Computed values

reaction intermediate for aqueous wet-etch cleavage of the In-As bond in In(OH)<sub>2</sub>(H<sub>2</sub>O)-AsH<sub>2</sub>, a cluster representing InAs, by acid hydrolysis with H<sub>3</sub>O⁺, no further explicit waters, etchant at 1 mol/L, hydrolysis; at this point: with the bond whole and no new group other than water on the metal / B3LYP-D4/C-PCM / In–As_LG distance (LG: leaving group): 2.642 Å